Q: What does r²SCAN give for the (130) surface of Fe4Co (I4/m)?
A: The specific surface energy is 2.7 J m-2.